Calculated properties

formula	system	method	remark	result
breaking of the Ti-O bond in a cluster model of TiO2, TiF3-OTi(OH)3, on reaction with HF in the aqueous phase	3 further explicit waters, etchant at 1 mol/L, a path on which the metal first binds the new group	LC-ωPBE-D3(BJ)/SMD//B3LYP-D4	this method missed its lab check; the change with temperature is unreliable; the metal has fewer neighbors than in many solids, so may react far more easily than its film; the metal may hold too few waters; ωB97M-V's barriers on metals are below measured ones; forms with a further bridge, which can be much lower, were left out	decadic logarithm of the Eyring–Polanyi rate per bond in s⁻¹ at 80 °C with etchant at 1 mol dm⁻³ 5.3
luzonite-type Ga3AlAs4	aluminum-site carbon, an ordered alloy, with the pure elements as reservoirs	rev-vdW-DF2 with HSE06 band edges	not checked against measurements	ΔHf (EF = E_VBM + Eg/2) 4.53 eV; defect charge state q (EF at midgap) 1 e